Calculated properties

compound	system	method	remark	pair binding energy ((C_O–W_Hf)••••••• from C_O••••• + W_Hf••, positive means attraction) [eV]
monoclinic HfO₂	(C_O + W_Hf) complex	DFT-r2SCAN	the host may rearrange around C_O–W_Hf(+7); C_O–W_Hf(+7) may not be converged; C_O–W_Hf can rearrange into a lower defect	-1.46